- trigonal MoHfCN (space group P3m1, no. 156), neutral vacancy on the Mo sublattice (V(Mo)), 36-atom supercell: DFT-PBE density of states within about 0.4 eV of the Fermi energy 0.330 states/eV per atom